Simulation summary

Calculations on Si3C2 (Cm) (+1.6% biaxial strain in the (001) plane) with MEAM (force field) (remark: doubtful: it relaxed to a cell whose proportions differ from the given one's by over 8%) yield a lowest optical phonon at the zone centre (negative if imaginary) of -282.5 cm⁻¹.

With r2SCAN, we obtain for InAl2N3 (P3m1) (biaxial ε∥ = +1.5%, (10-10) plane) a lowest optical phonon at the zone centre (negative if imaginary) of 62.62 cm⁻¹.

Calculations on SrCu2SiSe2Te2 (C2) with r2SCAN yield a lowest optical phonon at the zone centre (negative if imaginary) of 44.37 cm⁻¹.

With PBEsol, we obtain for ordered Cs0.25Rb0.25K0.5CdAs (C2/m) (-1.2% [001] uniaxial strain) a lowest optical phonon at the zone centre (negative if imaginary) of 29.93 cm⁻¹.

With PET-OMat-S (machine-learned potential), we obtain for MgLaNi2Ga2 (P-3m1) a lowest optical phonon at the zone centre (negative if imaginary) of 81.84 cm⁻¹.

With PET-OMat-S (machine-learned potential), we obtain for YMg5Pd3Zn3 (Imm2) a lowest optical phonon at the zone centre (negative if imaginary) of -28.15 cm⁻¹.

Calculations on TaW3 (Immm) (+2% (001) biaxial strain, out-of-plane dimension fixed) with r2SCAN yield a lowest optical phonon at the zone centre (negative if imaginary) of 147.4 cm⁻¹.

Calculations on ordered Ga0.5Al0.5As0.5Sb0.5 (P3m1) with PET-OMAD-S (machine-learned potential) yield a lowest optical phonon at the zone centre (negative if imaginary) of 36.18 cm⁻¹, a mean lattice thermal conductivity at 300 K of 14.72 W/(m K), a lattice thermal conductivity across the c axis at 300 K of 17.07 W/(m K), a lattice thermal conductivity along the c axis at 300 K of 10.03 W/(m K) and a mean lattice thermal conductivity at 300 K with a single isotope of each element of 14.92 W/(m K).

With PBEsol, we obtain for orthorhombic nickel germanide (Pnma) (-1% [001] uniaxial strain) a lowest optical phonon at the zone centre (negative if imaginary) of 106.5 cm⁻¹.

With MACE-MPA-0 (machine-learned potential), we obtain for BaAlAs2O8 (P-3m1) (on the lattice of BaAlP2O8) a lowest optical phonon at the zone centre (negative if imaginary) of -188.2 cm⁻¹.

With LDA, we obtain for Sc2SbTe (P4/mmm) a lowest optical phonon at the zone centre (negative if imaginary) of 57.23 cm⁻¹.

Calculations on ScBiSbInO6 (R3) (2 GPa) with PBEsol yield a lowest optical phonon at the zone centre (negative if imaginary) of 89.75 cm⁻¹, a mean electronic relative permittivity of 5.838, a long-wavelength refractive index (mean over directions) of 2.416 and a birefringence (extraordinary less ordinary index) of -0.119.

Calculations on TiSnS2Se2 (Pm) (6 GPa) with rVV10 yield a lowest optical phonon at the zone centre (negative if imaginary) of 64.31 cm⁻¹.

Calculations on ZrNbV2N4 (Pmm2) with PET-OMat-S (machine-learned potential) yield a lowest optical phonon at the zone centre (negative if imaginary) of 180.6 cm⁻¹.

Calculations on HfAl5 (Cmmm) (+2% [001] uniaxial strain) with PET-OMat-S (machine-learned potential) yield a lowest optical phonon at the zone centre (negative if imaginary) of 152.1 cm⁻¹.

Calculations on La2ZnPdO6 (R-3) with PBEsol yield a lowest optical phonon at the zone centre (negative if imaginary) of 38.35 cm⁻¹.